DFT results

Compound & Symmetry & Theory & Result \\
\hline
orthorhombic LaAu₃Sn₂ & #71 & r²SCAN & principal EFG component Vzz at the La site -2.44 ×10²¹ V/m²; (Vxx − Vyy)/Vzz at the La site 1; abs(CQ) for La 12.2 MHz; max. NQR freq. (La) 2.33 MHz \\
triclinic C₂₄H₂₄N₆O₈S₂Zn & #2 & r²SCAN+rVV10 & principal EFG component Vzz at the Zn site -3.21 ×10²¹ V/m²; (Vxx − Vyy)/Vzz at the Zn site 0.83; abs(CQ) for Zn 9.46 MHz; max. NQR freq. (Zn) 2.57 MHz; principal EFG component Vzz at the S site -2.40 ×10²¹ V/m²; (Vxx − Vyy)/Vzz at the S site 0.68 \\
Rb3KNp2Te6 & C2/m & r²SCAN+rVV10 & principal EFG component Vzz at the K site 1.35 ×10²¹ V/m²; (Vxx − Vyy)/Vzz at the K site 0.64; abs(CQ) for K 1.97 MHz; max. NQR freq. (K) 1.05 MHz \\
trigonal Mn₃Nb₆O₁₁ & #164 & r²SCAN+U & principal EFG component Vzz at the Nb site -12.5 ×10²¹ V/m²; (Vxx − Vyy)/Vzz at the Nb site 0.14; abs(CQ) for Nb 96.9 MHz; max. NQR freq. (Nb) 16.1 MHz \\
Cs3SrCr2Br9 & P-3m1 & r²SCAN+U+rVV10 & principal EFG component Vzz at the Sr site -1.21 ×10²¹ V/m²; (Vxx − Vyy)/Vzz at the Sr site 0.00; abs(CQ) for Sr 8.90 MHz; max. NQR freq. (Sr) 1.48 MHz; principal EFG component Vzz at the Cr site 0.04 ×10²¹ V/m²; (Vxx − Vyy)/Vzz at the Cr site 0.00 \\
CaAu11In & C2/m & r²SCAN & principal EFG component Vzz at the Ca site 0.32 ×10²¹ V/m²; (Vxx − Vyy)/Vzz at the Ca site 0.43; abs(CQ) for Ca 0.311 MHz; max. NQR freq. (Ca) 0.065 MHz; principal EFG component Vzz at the In site -9.55 ×10²¹ V/m²; (Vxx − Vyy)/Vzz at the In site 0.05 \\
orthorhombic CsSiB₃O₇ & #33 & r²SCAN & principal EFG component Vzz at the Cs site -4.10 ×10²¹ V/m²; (Vxx − Vyy)/Vzz at the Cs site 0.49; abs(CQ) for Cs 0.340 MHz; max. NQR freq. (Cs) 0.071 MHz; principal EFG component Vzz at the Si site -2.16 ×10²¹ V/m²; (Vxx − Vyy)/Vzz at the Si site 0.80 \\
monoclinic Cu₄Al & #11 & r²SCAN & principal EFG component Vzz at the Al site 0.13 ×10²¹ V/m²; (Vxx − Vyy)/Vzz at the Al site 0.98; abs(CQ) for Al 0.459 MHz; max. NQR freq. (Al) 0.122 MHz \\
monoclinic Au₂InGa₂ & #11 & r²SCAN & principal EFG component Vzz at the In site 6.05 ×10²¹ V/m²; (Vxx − Vyy)/Vzz at the In site 0.34; abs(CQ) for In 113 MHz; max. NQR freq. (In) 18.6 MHz \\
orthorhombic CaSnGe & #63 & r²SCAN & principal EFG component Vzz at the Ge site -13.2 ×10²¹ V/m²; (Vxx − Vyy)/Vzz at the Ge site 0.70; abs(CQ) for Ge 62.4 MHz; max. NQR freq. (Ge) 9.97 MHz \\
Mg6Ge2Si & Immm & r²SCAN & principal EFG component Vzz at the Ge site -0.127 ×10²¹ V/m²; (Vxx − Vyy)/Vzz at the Ge site 0.04; abs(CQ) for Ge 0.603 MHz; max. NQR freq. (Ge) 0.101 MHz; principal EFG component Vzz at the Si site 0.092 ×10²¹ V/m²; (Vxx − Vyy)/Vzz at the Si site 0.02 \\
Ca2Y2Rh3 & R-3m & r²SCAN & principal EFG component Vzz at the Ca site -1.52 ×10²¹ V/m²; (Vxx − Vyy)/Vzz at the Ca site 0.00; abs(CQ) for Ca 1.50 MHz; max. NQR freq. (Ca) 0.322 MHz; principal EFG component Vzz at the Y site 4.26 ×10²¹ V/m²; (Vxx − Vyy)/Vzz at the Y site 0.00 \\
rhombohedral ZnTiF₆·6H₂O & #148 & r²SCAN+rVV10 & principal EFG component Vzz at the Zn site -0.168 ×10²¹ V/m²; (Vxx − Vyy)/Vzz at the Zn site 0.00; abs(CQ) for Zn 0.496 MHz; max. NQR freq. (Zn) 0.149 MHz; principal EFG component Vzz at the Ti site 0.195 ×10²¹ V/m²; (Vxx − Vyy)/Vzz at the Ti site 0.00 \\
C18H12N2O & Pc & r²SCAN+rVV10 & principal EFG component Vzz at the O site -14.6 ×10²¹ V/m²; (Vxx − Vyy)/Vzz at the O site 0.31; abs(CQ) for O 9.05 MHz; max. NQR freq. (O) 2.67 MHz \\
hexagonal HfTaB₄ & #191 & r²SCAN & principal EFG component Vzz at the Hf site 12.3 ×10²¹ V/m²; (Vxx − Vyy)/Vzz at the Hf site 0.00; abs(CQ) for Hf 999 MHz; max. NQR freq. (Hf) 214 MHz; principal EFG component Vzz at the Ta site 5.03 ×10²¹ V/m²; (Vxx − Vyy)/Vzz at the Ta site 0.00 \\
tetragonal FeCoPdPt & #119 & r²SCAN & principal EFG component Vzz at the Pd site 4.00 ×10²¹ V/m²; (Vxx − Vyy)/Vzz at the Pd site 0.00; abs(CQ) for Pd 63.8 MHz; max. NQR freq. (Pd) 19.1 MHz \\